DFT results

Compound & Space group & Case & Theory & Work function [eV] \\
\hline
NbW2Ge2Si4 & I4mm & (110) surface, 9.2 Å film & optB86b-vdW & 4.47 \\
Pd5Au7 & C2/m & (100) surface, 6.4 Å film & r2SCAN+SOC & 5.14 \\
SrAg4Ge2 & Cmmm & (100) surface, 8.8 Å film & r2SCAN & 3.73 \\
MoTaSe$_4$ & Pmma, No. 51 & free-standing 2D crystal, 3L & HISS & 5.83 \\
Pd3Au8 & C2/m & (100) surface, 8.6 Å film & r2SCAN & 5.19 \\
W$_2$Ti$_2$C$_3$ & C2/m, No. 12 & (001) facet, 10.3 Å slab & r2SCAN+SOC & 4.08 \\
Al$_3$Ag$_8$ & C2/m, No. 12 & (100) facet, 8.8 Å slab & MS1 & 4.14 \\
IrMgGe & P4/nmm, No. 129 & (100) facet, 8.2 Å slab & HSE06 & 4.31 \\